| Compound | Space group | System | Method | Remark | Result |
|---|---|---|---|---|---|
| CaPtAl2 | R3m, rhombohedral | (11-20) surface, 6.5 Å thin film | GGA-PBEsol | - | surface energy σ 1.25 J/m2 |
| HfPt3Se8 | P-3m1, trigonal | neutral selenium vacancy (V_Se) (site 4 of 4), 36 atoms per supercell, pure elements as reference | SOGGA | doubtful: it includes the strain energy of another functional's geometry | E_form 2.00 eV |
| Ru4RhAl5 | P4/mmm, tetragonal | - | GGA-PBEsol | - | bulk modulus 218 GPa |
| NbPtAu | Cmcm | (001) surface, 11.6 Å film | optB88-vdW | - | work function 4.77 eV |
| Ca6Mg5Al | C2/m, monoclinic | neutral magnesium vacancy (V_Mg) (site 3 of 3), 24 atoms per supercell, pure elements as reference | GGA-PBEsol | - | E_form 0.66 eV |
| Pd3In | Pm-3m | - | HSE12 | - | DOS near E_F (about ±0.4 eV) 0.414 states/eV per atom |
| ScTi2VO6 | R3, rhombohedral | - | GGA-PBEsol | - | DOS near E_F (about ±0.4 eV) 0.466 states/eV per atom; spin polarisation of the electronic states near the Fermi level -9.73 %; largest single-site spin moment (m_max) 1.652 μ_B |
| Y8Sb3Te4S | R-3m, rhombohedral | substitutional tin on the antimony site (Sn_Sb), sublattice concentration 1/6 | r2SCAN+rVV10 | - | substitutional energy 0.80 eV |
| YHfP2 | R-3m, rhombohedral | (11-20) surface, 7.6 Å thin film | LDA | doubtful: it includes the strain energy of another functional's geometry | surface energy σ 1.77 J/m2 |
| Y2RhNiAl | - | slab model of the (100) surface, thickness ≈ 8 Å, indices referred to the ordered cell, Ga substituted for the outermost Al | HSE | - | calculated band gap E_g 0.00 eV |
| Hf3Pt | Pm-3n, cubic | - | BEEF-vdW | - | DOS near E_F (about ±0.4 eV) 1.100 states/eV per atom |
| InAt3 | C2/m, monoclinic | substitutional mercury on the indium site (Hg_In), sublattice concentration 1/8 | r2SCAN+D3(BJ)-ATM+SOC | doubtful: it includes the strain energy of another functional's geometry | substitutional energy 1.10 eV |
| PdSbF6 | Fm-3m | (001) surface, 8.3 Å film | PET-MAD-S 1.6 (machine-learned potential) | - | surface energy σ 0.11 J/m2 |
| ordered W0.5Mo0.5Te2 | Cmm2, orthorhombic | nanosheet, thickness 1 layer | r²SCAN | - | calculated minimum direct band gap 1.167 eV |
| iron tetraboride | Pnnm, orthorhombic | (010) surface, 10.5 Å thin film | GGA-PBEsol | - | work function 5.85 eV |
| Ir3Zn | I4/mmm, tetragonal | substitutional gallium on the zinc site (Ga_Zn), sublattice concentration 1/8 | HSE | - | DOS near E_F (about ±0.4 eV) 0.413 states/eV per atom |